Calculations on an O vacancy with 2 N in place of 2 O beside it near the interface of orthorhombic Hf0.5Zr0.5O2(100) on amorphous SiO2 (0.3 Å into the orthorhombic Hf0.5Zr0.5O2 from interface 1) with HISS (remark: one site in one model; shallow levels aren't counted; the defect moves or rebonds away from this site; includes a wider rearrangement of the stack; a more oxidized form may be more stable) yield a stable charge state with the Fermi level at the VBM of orthorhombic Hf0.5Zr0.5O2 of 6 e and a stable charge state with the Fermi level at the CBM of orthorhombic Hf0.5Zr0.5O2 of -2 e.